First-principles data

At the r²SCAN+rVV10 level, hexagonal Ca$_{2}$La$_{3}$Sb$_{3}$ in P6$_{3}$/mcm shows a total magnetic moment per atom of 0.21 μ_B/atom. According to r²SCAN+rVV10, tetragonal BaAg$_{6}$Bi$_{2}$ in P4/mmm has a principal EFG component V$_{zz}$ at the Ba site of 1.52 ×10²¹ V/m², a quadrupole asymmetry parameter for barium of 0.00, a Ba quadrupolar coupling constant C$_{Q}$ (absolute value) of 8.70 MHz, a maximum barium nuclear quadrupole resonance (NQR) frequency of 4.35 MHz, a principal EFG component V$_{zz}$ at the Bi site of 54.5 ×10²¹ V/m² and a quadrupole asymmetry parameter for bismuth of 0.00. At the hybrid DFT (HSE06) level, cubic BaRhF$_{6}$ (barium hexafluororhodate(IV)) in Fm-3m shows a calculated energy band gap of 2.38 eV. At the DFT (r2SCAN) level, orthorhombic ScZr$_{3}$Co$_{2}$ in Pmc2$_{1}$ shows an enthalpy of formation of -0.13 eV/atom. According to r²SCAN+rVV10, monoclinic Cs$_{2}$CaCe$_{2}$Se$_{6}$ in C2/m has an atomic volume of 35.7 Å3/atom. According to DFT (r2SCAN), orthorhombic La$_{2}$Ir$_{5}$Ga$_{4}$ in Fmmm (remark: metallic, and in good metals electrons carry most of the heat) has a ratio of bulk to shear moduli (K/G) of 2.54, a compressional wave velocity of 4.34 km s⁻¹, a transverse sound velocity of 2.21 km s⁻¹, a Debye-averaged speed of sound of 2.47 km s⁻¹, a θ$_{Debye}$ of 277 K and a κ$_{L}$,min of 0.69 W/m-K. According to r²SCAN+rVV10, SrAg2NpCl8 in P-1 has an enthalpy of formation of -1.82 eV/atom. At the DFT (r2SCAN) level, rock-salt tin arsenide shows a partial DOS of Sn 5s states at E$_{F}$ per eV and Sn atom of 0.13, a partial DOS of Sn 5p states at E$_{F}$ per eV and Sn atom of 0.19, a partial DOS of As 4s states at E$_{F}$ per eV and As atom of 0.024 and a partial DOS of As 4p states at E$_{F}$ per eV and As atom of 0.25. According to DFT (r2SCAN), orthorhombic Eu$_{4}$PdPt$_{3}$ in Pmm2 has a nearest-neighbour Pd–Pt distance of 2.82 Å, a d$_{NN}$(Pt–Pt) of 2.85 Å, a nearest-neighbour Eu–Pt distance of 3.03 Å and a nearest-neighbour Eu–Pd distance of 3.05 Å. At the r²SCAN+rVV10 shifted to the HSE06 gap level, monoclinic C$_{16}$H$_{20}$O in P2$_{1}$ shows a threshold energy for direct absorption of 1 per micrometer of 5.29 eV, a calculated absorption edge offset above E$_{g}$ of 0.34 eV, a threshold energy for direct absorption of 10 per micrometer of 5.29 eV, an α at 589 nm (direct transitions only) of 0.00 per μm and an ideal solar cell efficiency η (thickness L = 0.5 μm, direct absorption) of 0.0 %. At the DFT (r2SCAN) level, hexagonal ScV$_{3}$B$_{8}$ in P6/mmm (remark: metallic, and in good metals electrons carry most of the heat) shows an electronic contribution to the thermal conductivity at 300 K (Wiedemann–Franz law) of 59 W/m-K, a ratio of bulk to shear moduli (K/G) of 1.05, a compressional wave velocity of 11.2 km s⁻¹, a transverse sound velocity of 7.28 km s⁻¹, a Debye-averaged speed of sound of 7.99 km s⁻¹, a θ$_{Debye}$ of 1177 K and a κ$_{L}$,min of 3.5 W/m-K. At the DFT (r2SCAN) level, tetragonal NbNi$_{12}$Si$_{3}$ in P4/mmm shows a Nb 4d orbital occupancy per atom of 4.4, a niobium 4d band centre (filled states only, Fermi level at zero) of -3.98 eV, a Ni 3d orbital occupancy per atom of 8.9, a nickel 3d band centre (filled states only, Fermi level at zero) of -2.42 eV, a Si 3p orbital occupancy per atom of 3.0 and a silicon 3p band centre (filled states only, Fermi level at zero) of -5.25 eV. At the DFT (r2SCAN) level, monoclinic SrHAsO$_{4}$ in P2/c shows an energy offset between the first and second valence bands of 0.00 eV. According to r²SCAN+rVV10 shifted to the HSE06 gap, monoclinic CsPb$_{3}$Cl$_{7}$ in C2/m has a static refractive index n(0) of 2.04, an optical dielectric constant of 4.14, a refractive index at 589 nm of 2.11, a Δn (long-wavelength limit) of 0.075, a birefringence (λ = 589 nm) of 0.094 and a V-number of 20. At the r²SCAN+rVV10 level, monoclinic C$_{6}$H$_{6}$CaCl$_{2}$N$_{2}$O in Pc shows an elastic modulus c$_{44}$ of 11.0 GPa, an elastic modulus c$_{55}$ of 4.1 GPa, an elastic modulus c$_{66}$ of 3.6 GPa, an elastic modulus c$_{15}$ of -0.2 GPa, an elastic modulus c$_{25}$ of -1.9 GPa and an elastic modulus c$_{35}$ of -3.0 GPa. At the r²SCAN+rVV10 level, Cd(C2H6OS)2(SCN)2 in P-1 shows a G of 6.8 GPa, an E-modulus of 17.8 GPa, a ν of 0.31, a density of 1.98 g cm⁻³, an inverse volume compressibility of 14.2 GPa and a universal anisotropy of 2.2. According to DFT (r2SCAN), hexagonal ErZnGa in P6$_{3}$/mmc has a reflectance dip wavelength of 470 nm and a reflectivity at the dip of 38 %. At the DFT (r2SCAN) level, CsAg2HfF8 in C2/m shows a total magnetic moment per atom of 0.08 μ_B/atom. At the DFT (r2SCAN) level, orthorhombic Mg$_{3}$Nb$_{2}$O$_{8}$ in Cmce shows an energy offset between the first and second valence bands of 0.00 eV. According to r²SCAN+rVV10, hexagonal Ga$_{2}$Se$_{3}$ (digallium triselenide) in P6$_{1}$22 has a Ga 4s orbital occupancy per atom of 1.0, a centroid of the occupied Ga 4s PDOS (E$_{VBM}$ = 0) of -7.24 eV, a Ga 4p orbital occupancy per atom of 1.7, a Se 4p orbital occupancy per atom of 4.4 and a centroid of the occupied Se 4p PDOS (E$_{VBM}$ = 0) of -2.72 eV. At the DFT (r2SCAN) level, tetragonal BaNi$_{2}$Ge$_{2}$ in I4/mmm shows a calculated energy band gap of 0.00 eV. At the hybrid DFT (HSE06) level, tetragonal AcRePO in P4/nmm shows a calculated energy band gap of 0.00 eV. At the DFT (r2SCAN) level, orthorhombic Sc$_{3}$NiZn in Cmcm shows an average Sc Bader charge of 1.19 e, an average Ni Bader charge of -1.87 e and an average Zn Bader charge of -1.53 e. At the r²SCAN+rVV10 level, triclinic Nd(NH$_{2}$SO$_{3}$)$_{3}$·2H$_{2}$O in P-1 shows a mean Bader basin volume V$_{Bader}$ of Nd of 15.7 Å^3, a mean Bader basin volume V$_{Bader}$ of N of 15.0 Å^3, a mean Bader basin volume V$_{Bader}$ of H of 2.6 Å^3, a mean Bader basin volume V$_{Bader}$ of S of 3.9 Å^3 and a mean Bader basin volume V$_{Bader}$ of O of 16.4 Å^3.